crystal; symmetry; case; method; remark; result
Li4SrSb2; No. 166; shear strain of +4.5% between the [1-100] and [0001] directions; rev-vdW-DF2; -; "strain-induced change in total energy 2.897 meV/atom; shearing stress (τ) 0.868 GPa"
MoFe3; I4/mmm; -; SCAN+rVV10; doubtful: it relaxed to a cell whose proportions differ from the given one's by over 8%; atomic volume 12.4 Å³ per atom
In2Al5As6Sb; No. 160; -1.5% (0001) biaxial strain; DFT (r2SCAN); -; "strain-induced change in total energy 5.285 meV/atom; ⟨σ∥⟩ (tension positive) -2.272 GPa"
MgYPt2Si2; No. 164; -; PET-OMat-S (machine-learned potential); -; ΔHf -0.94 eV per atom
Ag6TaNbS8; P-4m2; -; AM05; -; ΔHf -0.45 eV per atom
RbTlHgS2; No. 13; -; r2SCAN+rVV10; -; atomic volume 31.7 Å³ per atom
FeSi-type CrGe; -; -; DFT (r2SCAN); doubtful; atomic volume 13.9 Å³ per atom
YTiPt4Al2; P-6m2; -; DFT (r2SCAN); -; DOS within ~0.2 eV of EF 0.623 states/eV per atom
SrMg4InPd2; No. 71; -; DFT-PBEsol; -; "DOS within ~0.4 eV of EF 0.488 states/eV per atom; highest Γ-point phonon frequency of the simulation cell 281.4 1/cm"
ordered TaGe0.25Si1.75; No. 25; same cell size and shape as W4GeSi7; BEEF-vdW; -; DOS within ~0.4 eV of EF 0.278 states/eV per atom
LaCu2In3; No. 191; -; HSEsol; -; minimum optical phonon frequency ω_min at the Γ point (imaginary modes negative) 39.99 1/cm
spinel Ni2GeO4; -; +2% (001) biaxial strain; PBEsol0; -; minimum optical phonon frequency ω_min at the Γ point (imaginary modes negative) 158.4 1/cm